{"formula": "Ag at the Σ3 (110) twist grain boundary in bcc Mo", "case": "one solute atom per 0.84 nm²", "xc": "r²SCAN", "remark": "this method missed its lab check", "segregation energy from a substitutional site in bulk Mo (negative if bound) (most stable site) [eV]": -0.33}